compound  system  method  remark  result
β-Si3N4(0001) with 6.0 Si-H and 6.0 NH per nm²  etch step (*N)2(*NH)SiH + HF(g) + HF(g) → (*N)(*NH)SiHF + *NH + HF(g) (HF breaking the Si-N back bond (to *N), with a second HF as the proton's relay), 1.50 nm² cell  transition-state theory on rev-vdW-DF2//r2SCAN+rVV10  r2SCAN+rVV10 missed its lab check on barriers; the products lie above the transition state  log10 of the rate constant in s⁻¹ for reaction from the adsorbed state at 25 °C -2.6; log10 of the rate constant in s⁻¹ for reaction from the adsorbed state at 250 °C 3.7; log10 of the rate constant in s⁻¹ for reaction from the adsorbed state at 600 °C 7.0
bare RuO2(110) surface  etch step SF6(g) → 2 F (each on 1 Ru) + SF4 (near the surface, with no covalent bond to it) (SF6 breaking its S-F bond), simulation cell with a 1.18 nm² cross-section parallel to the surface  transition-state theory on r2SCAN+rVV10  not checked against measurements; r2SCAN+rVV10's magnetism here may be an artefact  log10 of the rate constant (s⁻¹) from the adsorbed state at 25 °C 9.2; log10 of the rate constant (s⁻¹) from the adsorbed state at 250 °C 11.0; log10 of the rate constant (s⁻¹) from the adsorbed state at 600 °C 12.0